In2AlN3 (indium aluminum nitride) [No. 36], (310) surface, N termination above In | DFT (r2SCAN) | E − E_VBM of occupied surface states: 0.27 eV | mean tensile surface stress (τ11 + τ22)/2: -1.3 N/m
orthorhombic NiGe [Pnma], dilute Cr solute | DFT (r2SCAN) (remark: it replaces Ni; with a chemical potential of -0.53 eV for the replaced atom) | E_sol relative to the pure solute element: 0.51 eV
(111)-oriented La3Si6N11 surface [No. 100], a half layer of N termination above La, from the bulk band edges | DFT (r2SCAN) | VBM depth below vacuum: 5.64 eV
SbO2F [No. 9], Sb self-interstitial | r2SCAN with HSE06 band edges (remark: further charges may be stable) | luminescence band width at 300 K for capture of an electron by the defect with charge +4: 0.54 eV
La2MgPtO6 [P21/c], Ca on La's site | r2SCAN with HSE06 band edges (remark: further charges may be stable) | E_ZPL (electron capture, initial charge 0): 3.31 eV | Franck-Condon shift dFC for capture of an electron by a center of charge 0: 0.63 eV | average vibrational quantum for electron capture by a centre of charge 0: 67 meV | lower bound on the electron–phonon coupling strength (Huang–Rhys S) for electron capture at defect charge 0: 9.3 | classical NMP barrier (e⁻ capture, initial charge state 0): 2.88 eV | PL peak position for radiative electron capture by the 0 charge state: 2.69 eV
calcium cyanamide (CaCN2) [No. 166], N-site vacancy | hybrid DFT (HSE06) | charge-state transition level (+/0) referenced to the VBM: 3.90 eV | charge-state transition level (+/0) under the CBM: 0.92 eV | charge-state transition level (0/−) referenced to the VBM: 4.49 eV | charge-state transition level (0/−) under the CBM: 0.33 eV
calcium pyroniobate (Ca2Nb2O7) [No. 36], (110) surface, CaO termination above O | DFT (r2SCAN) | perpendicular relaxation of the outermost calcium atoms away from the slab's central plane: -0.10 angstrom | perpendicular relaxation of the outermost oxygen atoms away from the slab's central plane: 0.01 angstrom
Sm3Ir2Si2 (samarium iridium silicide) [No. 63], (100) surface, Sm3Ir2Si2 termination above Sm3Ir2Si2 | DFT (r2SCAN) | specific surface energy: 1.70 J m⁻²
GaAs, B migration by the vacancy mechanism, zinc-blende, on Ga's site, paired with a vacancy of Ga, charge -3 | RPA+ on HSE06's orbitals (remark: this method missed its lab check) | three-dimensional diffusion barrier: 2.97 eV
C22H24N4O4Zn [P-1], S on O's site, site 2i at 0.16 0.16 0.03 | r2SCAN+rVV10 with HSE06 band edges | charge-state transition level (+/0) referenced to the VBM: 0.21 eV | charge-state transition level (+/0) under the CBM: 2.65 eV
CuBeGaSe3 (copper beryllium gallium selenide) [No. 8], (010) surface, CuBeGaSe3 termination above CuBeGaSe3, from the bulk band edges | DFT (r2SCAN) | CBM depth below vacuum: 3.81 eV
(101)-oriented scheelite-type SrZnF4 surface, F termination above Zn | DFT (r2SCAN) | specific surface energy: 0.61 J m⁻²
(001)-oriented intermetallic MnGaSn surface [No. 139], Sn termination above Ga | DFT (r2SCAN) | on-site magnetic moment μ of the outermost Mn atoms: 3.72 μ_B
(100)-oriented Sr2Ru2Ge2N surface [No. 12], a half layer of N termination above Sr | DFT (r2SCAN) | specific surface energy: 1.14 J m⁻²
(100)-oriented high-temperature La2WO6 surface, 2 O termination above O, La and W, from the bulk band edges | DFT (r2SCAN) | VBM depth below vacuum: 6.28 eV
BaNb4O6 [P4/mmm], (100) surface, ending in Nb3O3 over BaNbO3 and, on the other side, ending in BaNbO3 over Nb3O3 | DFT (r2SCAN) | mean surface energy γ: 1.42 J m⁻² | average tensile surface stress (τ11 + τ22)/2: 2.7 N/m
(001)-oriented beta-sodium aluminum fluoride surface [No. 71], NaF termination above NaAlF4 | DFT (r2SCAN) | E − E_VBM of occupied surface states: 0.32 eV | mean tensile surface stress (τ11 + τ22)/2: 0.0 N/m
HgZn2Te3 (mercury zinc telluride) [No. 9], F substituting for Te, lattice site 4a (0.14 0.09 0.39), growth environment most favourable for its incorporation | r2SCAN+rVV10 with HSE06 band edges | ΔEf(q = +1) with the Fermi energy at the VBM: 0.82 eV | ΔEf(q = 0) with the Fermi energy at the VBM: 1.96 eV | ΔEf(q = -1) with the Fermi energy at the VBM: 2.16 eV | ΔEf(q = -2) with the Fermi energy at the VBM: 3.89 eV | ΔEf(q = -3) with the Fermi energy at the VBM: 5.12 eV
Mg2Mo3O8 (magnesium molybdenum oxide) [No. 186], F substituting for O, 6c site at fractional coordinates (0.49, 0.51, 0.58), growth optimized for forming this defect | r2SCAN with HSE06 band edges (remark: further charges may be stable) | ΔEf(q = +1) with the Fermi energy at the VBM: -0.91 eV
(111)-oriented intermetallic Sr13Rh2 surface [No. 2], Sr termination above Sr, Sr, Sr, Sr, Sr and Rh | DFT (r2SCAN) | perpendicular relaxation of the outermost strontium atoms away from the slab's central plane: -0.13 angstrom
(010)-oriented intermetallic Ho2Ni2In surface [No. 65], Ho termination above Ni | DFT (r2SCAN) | work function: 2.88 eV
(111)-oriented intermetallic NpOs2 surface [No. 227], a half layer of Os termination above Np | DFT (r2SCAN) | work function: 2.97 eV
(001)-oriented Cd2GeSiP4 surface [No. 82], a half layer of P termination above CdSi, from the bulk band edges | DFT (r2SCAN) | VBM depth below vacuum: 5.75 eV
BaAl4O7 (barium aluminum oxide) [No. 62], O-site vacancy, Wyckoff position 8d at (0.11, 0.61, 0.65), chemical potential limit that minimizes the defect formation energy | r2SCAN with HSE06 band edges (remark: further charges may be stable) | defect formation energy with EF halfway between the VBM and CBM: -1.05 eV